HSE06 predicts that alpha-quartz GeO2 (P3121) (uniaxial strain ∥ [1-100]: +1.6%, transverse dimensions constant) has a calculated band gap of 5.45 eV. Measurements on unstrained GeO2 (hexagonal, quartz type, P3121) find a band gap of 6.6 eV.
HSE06 predicts that MgBiAsO4 (Cm) has a calculated band gap of 3.60 eV.